At the r2SCAN with semicore states level, an In atom (bonded to 5 O at 2.03 to 2.15 Å) in amorphous InGaZnO4 with a low mass density of 5.53 g cm⁻³ (quenched sample no. 5, free of defects) (remark: such values missed their lab check, which had only other elements; a learned potential made the glass) shows a quadrupole coupling C_Q of ¹¹⁵In of 360 MHz.